Computed values

At the CHGNet 0.3.0 (machine-learned potential) level, ordered Hf0.5Ti0.5VO4 (C222) (under biaxial strain of -0.5% in the (010) plane) shows a total energy per atom referenced to zero strain of 0.436 meV per atom and an average of the two in-plane principal stresses (tension taken as positive) of -1.132 GPa.

At the DFT (PBE) level, LaAl2Ge2 (P-3m1) (under biaxial strain of +1.5% in the (0001) plane) shows a min. optical phonon freq. at Γ (imag. as negative) of 92.21 cm^-1.

According to DFT (PBEsol), LuAlZrO5 (Amm2) (6 GPa) has a m_e* of 0.63 m0.

According to DFT (r2SCAN), InScO3 (P3m1) (+2.4% (11-20) biaxial strain, out-of-plane dimension fixed) has a mean nearest-neighbour distance of 2.140 Å, a distance from oxygen to the closest atom in its first coordination shell of 2.011 Å and a longest O–neighbour distance in the first coordination sphere of 2.970 Å.

At the PET-OMat-S+D3(BJ) (machine-learned potential) level, CaCu2O2 (I4_1/amd) (under biaxial strain of +2% in the (001) plane) shows a total energy per atom referenced to zero strain of 3.125 meV per atom and an average of the two in-plane principal stresses (tension taken as positive) of 1.883 GPa.

According to DFT (PBEsol), trigonal tellurium (P3_121) (under biaxial strain of -0.5% in the (0001) plane) (remark: doubtful: the gap is so narrow that the bands may be crossed or inverted) has a computed smallest direct gap of 0.140 eV. When unstrained Te (P3121) is measured, the band gap is 0.32 eV (300 K, direct).

According to DFT (PBEsol), ordered Cd0.5Zn0.5Te (P3m1) has a unit cell dimension a of 4.421 Å, a c-axis lattice parameter of 7.325 Å, a volumetric mass density of 5.798 g/cc and a mean nearest-neighbour distance of 2.679 Å.

At the DFT (LDA) level, a 2D sheet of antimony trisulfide (Sb2S3) shows a computed smallest direct gap of 1.249 eV.

At the DFT (LDA) level, ordered GaTe0.25Se0.5S0.25 (P3m1) (under biaxial strain of +1.5% in the (0001) plane) shows a computed smallest direct gap of 0.253 eV.

According to DFT (r2SCAN), HfGeSi2O8 (Pmmm) has a formation energy per atom of -2.7 eV atom⁻¹.

According to DFT (PBEsol), ordered PdGe0.5Si0.5 (P2_1/m) has a distance from germanium to the closest atom in its first coordination shell of 2.500 Å and a longest Ge–neighbour distance in the first coordination sphere of 2.860 Å.

According to PBE+U, ordered GeS0.5Te0.5 (P4/mmm) has a volume per atom of 24 Å³/atom.